First-principles data

GaMgNi₂ in P4/mmm by RPA@r²SCAN (remark: doubtful: it includes the strain energy of another functional's geometry) → formation energy per atom -0.30 eV/atom
BaO₈P₂Zr in P3̄m1 by LDA → cell volume per atom 14.4 Å³ per atom
AsFe₄P₃Te₄ in P1 by PBEsol → formation energy per atom -0.44 eV/atom
TlPbTeCl in R3m by PBEsol → cell volume per atom 32.9 Å³ per atom
TiMo2Se6 in P3m1, -1.5% biaxial strain in the (0001) plane, other dimensions held by rVV10 → lowest Γ-point phonon frequency excluding acoustic modes (imaginary reported as negative) 21.50 cm⁻¹
AlHg₂ in P2₁/m, at the lattice parameters of Ag₂Al by PBEsol → lowest Γ-point phonon frequency excluding acoustic modes (imaginary reported as negative) 38.74 cm⁻¹
RbKCa2As2 in P4mm, on the lattice of RbKCa2P2 by DD-RSH-CAM → computed band gap 2.48 eV
Na2CdGeSe4 in I-42m by HSE06 → computed band gap 2.26 eV
F₆FrOs in R3̄m, ε_biax = +1% in the (101̄0) plane by r2SCAN → lowest Γ-point phonon frequency excluding acoustic modes (imaginary reported as negative) -32.96 cm⁻¹
Ga₂InP₃ in Cmc2₁, ε_biax = -1.2% in the (100) plane by PET-MAD-S 1.6 (machine-learned potential) → cell volume per atom 21.6 Å³ per atom
LaMgPdSi₂ in F222 by LAK → computed band gap 0.00 eV
AlB₂GaN₄ in R3m, +2% biaxial strain parallel to (0001), zero out-of-plane strain by r2SCAN → computed minimum direct energy gap 3.987 eV
Cs₃CuF₆ in P1̄ by r²SCAN+D3(BJ)-ATM → formation energy per atom -2.58 eV/atom
C₂Cr₂Nb in R3̄m by r2SCAN → DOS within ~0.2 eV of E_F 0.902 states/eV per atom
Ni₃Pb in P6₃/mmc by PBEsol+SOC → DOS within ~0.2 eV of E_F 0.716 states/eV per atom
CaLi₂Se₂ in P3̄m1 by PET-OMat-S (machine-learned potential) (remark: without LO-TO splitting) → highest optical phonon frequency at Γ 344 cm⁻¹
B₄Ni₃W in Cm by PBEsol → DOS within ~0.4 eV of E_F 0.423 states/eV per atom, shear modulus (VRH average) 96.92 GPa, isotropic Young's modulus in the Voigt–Reuss–Hill (VRH) scheme 261.4 GPa, ω_max(Γ) of the simulation cell 781.6 cm⁻¹, enthalpy of mixing ΔH_mix from the Cmcm end members WB and NiB 99.00 meV per atom, Hill-averaged Poisson ratio 0.349
Rb2InBiI6 in R3 by PET-OMAD-S (machine-learned potential) (remark: without LO-TO splitting) → highest optical phonon frequency at Γ 104 cm⁻¹
Au₃W in Pmmm by optB86b-vdW (remark: doubtful: it includes the strain energy of another functional's geometry) → formation energy per atom 0.33 eV/atom
Cs₂I₄Te in I4/mmm by PBEsol → reciprocal of the direction-averaged inverse hole effective mass 3.461 m₀, shear modulus (VRH average) 4.69 GPa, isotropic Young's modulus in the Voigt–Reuss–Hill (VRH) scheme 11.68 GPa, C11 14.67 GPa, C12 4.32 GPa
B₆TaW₂ in R3̄m, uniaxial strain ∥ [112̄0]: -1% by LDA → computed band gap 0.00 eV
Cs₅K₃S₂Se₂ in Cm by r2SCAN (remark: doubtful) → reciprocal of the direction-averaged inverse hole effective mass 2.806 m₀
InIr₂Sc₃ in P4/mmm by LDA → formation energy per atom -0.90 eV/atom
CdO₂Zn in I4̄2d by HSE06 → formation energy per atom -1.26 eV/atom